Calculated properties

We ran HSE on a (112̄0)-oriented film of rubidium hexafluororuthenate(V) (~8 Å thick, outermost F replaced by Br) and found that its conduction band minimum below the vacuum level is 5.85 eV.
When Rh₅Cr₂(001) (#15) (10.1 Å thick) is calculated with GGA-PBEsol, the calculated band gap is 0.00 eV.
We ran GGA-PBEsol on Ti2HfMoC4 (C2/m) and found that its lowest zone-center optical phonon frequency (negative if imaginary) is 161.1 cm-1.
When a neutral nitrogen monovacancy (VN) (next to 3 Ga and 1 In) in Ga₄In₂N₅As (#143) (36-atom host supercell) is calculated with GGA-PBEsol (remark: doubtful), the total spin moment per cell is 0.389 μ_B and the maximum local spin moment is 0.015 μ_B.
We ran GGA-PBEsol on Mo₆TaTi (#123) and found that its average volume per atom is 15.5 Å³ per atom.
We ran r²SCAN on a lanthanum-on-barium substitution (LaBa) (next to 4 Al and 8 Ga) in AlGa₃Ba₂ (#69) (1-in-8 replacement) and found that its lattice parameter a is 8.859 Å, its b is 10.15 Å, its cell length c is 15.32 Å, its mean distance between the dopant and its 12 nearest neighbours is 3.515 Å and its atomic volume change ΔΩ/Ω0 is -2.560 %.
When AlCuV(001) (#129) (8.4 Å thick) is calculated with GGA-PBEsol, the γ_surf is 1.90 J m-2.
We ran r2SCAN+SOC on AlW(110) (#129) (11.5 Å thick) and found that its mean density of states in a window of roughly ±0.2 eV centred on EF is 0.457 states/eV per atom.
We ran PBEsol+DMFT on A15 Nb3Ge (Pm-3n) and found that its largest long-lived d-shell local moment in the paramagnetic state is 0.165 μ_B and its largest instantaneous d-electron local moment is 1.729 μ_B.
When Rb₂Cs₂OBr₂ (#139) is calculated with r²SCAN, the mixing enthalpy with respect to I4/mmm Rb₄OBr₂ and I4/mmm Cs₄OBr₂ is -30.34 meV/atom.
When Mn substituting for Sn (site 2 of 2) in SnS2 (R-3m) (1 in 12) is calculated with rVV10, the total spin moment per cell is 3 μ_B and the maximum local spin moment is 2.894 μ_B.
When the (010) surface of Y6NiBr10 (P-1) (8.1 Å film) is calculated with r²SCAN, the γ_surf is 0.12 J m-2.
When Cu₅Ag(010) (#38) (7.9 Å thick) is calculated with HISS, the calculated band gap is 0.00 eV.
We ran PET-MAD-S 1.6 (machine-learned potential) on LaSr₂F₈ (#71) (remark: without LO-TO splitting) and found that its highest Γ-point phonon frequency is 414 cm-1.
We ran GGA-PBEsol on a neutral palladium-on-magnesium antisite defect (PdMg) in Pd₄Y₃Mg (#123) (32-atom host supercell) and found that its mean density of states in a window of roughly ±0.4 eV centred on EF is 0.512 states/eV per atom.
We ran BEEF-vdW on a cadmium-on-copper substitution (CdCu) in CuAgScY (#99) (1-in-8 replacement) and found that its energy of substitution is 0.19 eV.
When a neutral hafnium monovacancy (VHf) in Zr₃HfSb₂P₂ (#156) (32-atom cell, chemical potentials of the pure elements) is calculated with HSE (remark: doubtful: it includes the strain energy of another functional's geometry), the defect formation enthalpy ΔHf is 3.62 eV.
We ran GGA-PBEsol on a neutral silver monovacancy (VAg) in InAgYCa (#216) (32-atom host supercell) and found that its mean density of states in a window of roughly ±0.4 eV centred on EF is 0.593 states/eV per atom.
We ran DD-r2SCANH on Engel's salt (KMgH₉C₂O₁₀) and found that its calculated widest DOS gap near the Fermi level EF is 9.923 eV and its calculated E_gap (HOMO-LUMO) is 9.923 eV.
Experimentally, ZnGa2Se4 (phase not stated) has a band gap of 2.2 eV (298 K, approximate). We ran WC on zinc gallium selenide (#111) and found that its calculated widest DOS gap near the Fermi level EF is 1.096 eV and its calculated E_gap (HOMO-LUMO) is 1.096 eV.
We ran HSE on HgCdTe₂ (#62) and found that its calculated Eg^dir is 1.009 eV.
We ran HSE06+D3 on a sheet of Sr2SeBr2 (R-3m) (1 layer) and found that its mean nearest-neighbour (NN) spacing is 3.062 Å, its geometric thickness (center to center of the outermost atoms) is 6.788 Å and its lattice parameter a is 4.481 Å.
When NbZr₃HfN₅ (#160) is calculated with r²SCAN, the lattice parameter a is 3.211 Å and the cell length c is 39.26 Å.
When Ga substituting for Zn in LaPt2Zn2 (I4/mmm) (25% Ga) is calculated with LDA, the mean density of states in a window of roughly ±0.4 eV centred on EF is 0.503 states/eV per atom.